Computed values

At the r²SCAN level, YAl2N3 (Cmc21) (remark: signs depend on the cell's orientation) shows an ions' part of the Pockels coefficient (r33) of 0.57 pm/V, an ions' part of the Pockels coefficient (r13) of -0.36 pm/V, an ions' part of the Pockels coefficient (r23) of -0.25 pm/V, an ions' part of the Pockels coefficient (r51) of -0.07 pm/V and an ions' part of the Pockels coefficient (r42) of 0.24 pm/V.
According to r²SCAN, calcium zirconium tin oxide (Ca2ZrSnO6) (R3) (remark: signs depend on the cell's orientation) has an ions' part of the Pockels coefficient (r33) of 2.74 pm/V, an ions' part of the Pockels coefficient (r22) of -0.25 pm/V, an ions' part of the Pockels coefficient (r11) of 0.15 pm/V, an ions' part of the Pockels coefficient (r13) of 0.11 pm/V, an ions' part of the Pockels coefficient (r51) of 0.10 pm/V and an ions' part of the Pockels coefficient (r41) of 0.00 pm/V.
According to r²SCAN and r²SCAN+rVV10, ordered Sn0.75Ge0.25S (Pm) (remark: signs depend on the cell's orientation) has an ions' part of the Pockels coefficient (r33) of -2.81 pm/V, an ions' part of the Pockels coefficient (r62) of -0.08 pm/V, an ions' part of the Pockels coefficient (r13) of -0.92 pm/V, an ions' part of the Pockels coefficient (r23) of -0.60 pm/V, an ions' part of the Pockels coefficient (r11) of 1.68 pm/V and an ions' part of the Pockels coefficient (r51) of -0.56 pm/V.
According to r²SCAN and r²SCAN+rVV10, KLaSiSe4 (P21) (remark: signs depend on the cell's orientation) has an ions' part of the Pockels coefficient (r32) of 1.04 pm/V, an ions' part of the Pockels coefficient (r12) of 0.85 pm/V, an ions' part of the Pockels coefficient (r22) of -0.06 pm/V, an ions' part of the Pockels coefficient (r52) of -0.62 pm/V, an ions' part of the Pockels coefficient (r61) of 0.19 pm/V and an ions' part of the Pockels coefficient (r43) of 0.06 pm/V.
At the r²SCAN and r²SCAN+rVV10 level, chalcopyrite SnMgSb2 (remark: signs depend on the cell's orientation) shows an ions' part of the Pockels coefficient (r63) of 0.85 pm/V and an ions' part of the Pockels coefficient (r41) of 0.82 pm/V.
According to r²SCAN, barylite-1O (Be2BaSi2O7) (remark: signs depend on the cell's orientation) has an ions' part of the Pockels coefficient (r23) of 0.59 pm/V, an ions' part of the Pockels coefficient (r42) of 0.49 pm/V, an ions' part of the Pockels coefficient (r13) of 0.43 pm/V, an ions' part of the Pockels coefficient (r33) of 0.10 pm/V and an ions' part of the Pockels coefficient (r51) of 0.05 pm/V.
According to r²SCAN, calcium lutetium oxide (Ca3Lu4O9) (R3) (remark: signs depend on the cell's orientation) has an ions' part of the Pockels coefficient (r11) of 1.28 pm/V, an ions' part of the Pockels coefficient (r33) of -1.13 pm/V, an ions' part of the Pockels coefficient (r51) of -0.47 pm/V, an ions' part of the Pockels coefficient (r22) of 0.09 pm/V, an ions' part of the Pockels coefficient (r13) of -0.11 pm/V and an ions' part of the Pockels coefficient (r41) of 0.04 pm/V.
At the r²SCAN level, Ca4Al6O13 (I-43m) (remark: signs depend on the cell's orientation) shows an ions' part of the Pockels coefficient (r41) of 0.63 pm/V.